Calculated properties

Compound	Space group	Case	Method	Remark	Calculated minimum direct energy gap [eV]
FrRbCu₂Te₂	Cm	(010) surface, thickness t = 4.3 Å	HSE	-	2.404
Cs2AgVS4	Fddd	-	HSE	-	2.646
MgCd₄O₅	I4/mmm	(110) surface, thickness t = 9.3 Å	LDA	doubtful: the gap is so narrow that the bands may be crossed or inverted	0.279
Rb₂HgGeSe₄	I4̄	(100) surface, thickness t = 15.5 Å	HSE	-	2.195
RhSbS	P2₁3	-	LDA	-	1.196
CdHgAsBr	Pmma	-	HISS+SOC	-	2.224
YCuSe₂	P3m1	-	HSE	-	2.602
PbBiO2F	P21/m	(001) surface, 14.4 Å film	HSE	-	3.521